Compound & System & Theory & Remark & Result \\
\hline
P on the Se sublattice in 2D Janus WSSe (2H, free-standing monolayer) & - & HSE06 hybrid DFT & - & thermodynamically stable charge state with the Fermi level at mid-gap -1 e; upper limit of the stable charge-state range 0.00 e; minimum stable charge state -1 e \\
clean Mo(110) surface & reaction benzotriazole → C6H5N3* (with its ring open), 1.12 nm² cell, gas at 10 Pa & transition-state theory on r2SCAN+rVV10 & this method missed its lab check on sticking probabilities & kB T² d ln k/dT for the reaction from the adsorbed state at 250 °C 0.15 eV; lg(A/s⁻¹) for the forward reaction of the adsorbed reactant, T = 250 °C 13.3; log k (base 10, k in s⁻¹) for the surface reaction from the adsorbed state at 250 °C 11.8; decadic logarithm of the reverse reaction rate constant, k in s⁻¹, at 250 °C 2.5; decadic logarithm of the reaction probability per incident molecule at 250 °C 0.0 \\